Simulation summary

SOGGA gives MnRhCoGa (F-43m) a density of states within about 0.4 eV of the Fermi energy of 0.612 states/eV per atom, an electron spin polarization in an energy window around EF of 66.26 % and a maximum local spin moment of 3.017 Bohr magnetons.
DFT-r2SCAN gives TlNb3 (Pm-3n, cubic) an E_form of 0.1 eV per atom.
DFT-PBEsol gives Cu2PrLaO6 (R32, rhombohedral) ((1,1) superlattice) a net magnetization of 0.2 μ_B/atom.
DFT-PBEsol gives GaInTa2Hf2 (P2/c, monoclinic) ((2,2) superlattice) a volume per atom of 19 Å3/atom.
DFT-r2SCAN predicts that InTi3Zr3Hf (P-6m2, hexagonal) ((1,1) superlattice) has a computed band gap of 0.0 eV.
N12-SX predicts that TiTa (Pm-3m, cubic) ((1,1) superlattice) has a density of states within about 0.4 eV of the Fermi energy of 1.455 states/eV per atom.
PET-OMat-S (machine-learned potential) gives V5Nb5Ta2 (P2/m, monoclinic) ((1,1) superlattice) an E_form of 0.1 eV per atom.
DFT-PBEsol predicts that Pd3Mo (I4/mmm, tetragonal) has a mass density of 11.89 g/cm3, an average nearest-neighbor distance of 2.705 Å, a unit-cell parameter a of 3.826 Å, a length of lattice vector c of 7.925 Å and a mean bond length at the Pd site for 12-fold coordination of 2.738 Å.
DFT-PBEsol predicts that MgCa2H6 (P-3m1, trigonal) has a hole effective mass (harmonic mean over directions) of 0.351 mₑ, a VRH shear modulus G of 44.47 GPa, an isotropic Young's modulus in the Voigt–Reuss–Hill (VRH) scheme of 104.9 GPa, an elastic modulus C11 of 107.9 GPa, an elastic modulus C12 of 17.36 GPa and an elastic modulus C13 of 32.76 GPa.
WC gives ZnCsAs (P63/mmc, hexagonal) (remark: doubtful: it includes the strain energy of another functional's geometry) an E_form of -0.4 eV per atom.
DFT-PBEsol gives In3AgSb2Se2 (P-4m2, tetragonal) a volume per atom of 31 Å3/atom.
SCAN+rVV10 predicts that MoTeSeF (P2/m, monoclinic) ((1,1) superlattice) (remark: doubtful: the cells may differ in a second way, such as a distortion that only some of them made, so their differences needn't come from the stated change) has a density of states within about 0.4 eV of the Fermi energy of 0.400 states/eV per atom.